{"formula": "barium manganese sulfide Ba₂MnS₃", "sg": "Pnma", "case": "neutral hydrogen interstitial defect, supercell size: 48 atoms", "xc": "r2SCAN meta-GGA", "remark": "not the ground state", "net spin moment of the cell [μB]": 39, "largest spin moment on one atom [μB]": 4.278}
{"formula": "cadmium mercury zinc sulfide CdHgZn₂S₄", "sg": "P-42m", "case": "gold substituting for zinc, 1-in-8 replacement", "xc": "TASK", "calculated widest gap near the Fermi level [eV]": 1.609, "calculated gap between filled and empty levels [eV]": 0.000}
{"formula": "intermetallic Mg₈La", "case": "slab cut parallel to the (110) plane, thickness ≈ 14 Å, indexed as {100} in the underlying cubic cell, In substituted for the outermost Mg", "xc": "BEEF-vdW", "density of states within about 0.2 eV of the Fermi level [states/eV per atom]": 0.617}
{"formula": "Hg₂Zn₂SeTe₃", "sg": "Cm", "xc": "DFT (PBEsol)", "lattice constant a [Å]": 7.588, "lattice constant b [Å]": 4.387, "lattice constant c [Å]": 14.52, "density [g/cm³]": 6.935, "mean distance to the nearest neighbour [Å]": 2.610, "mean distance from Se to its nearest neighbour [Å]": 2.435}